Computed values

rev-vdW-DF2 gives Pt2S2SeTe [P1] (ordered Cm structure with 54% unlike-atom pairs) a near-Fermi-level density of states (DOS, window half-width ≈ 0.4 eV) of 0.289 states/eV per atom and an energy relative to the Cm ordering with 46% unlike pairs of -6.697 meV per atom.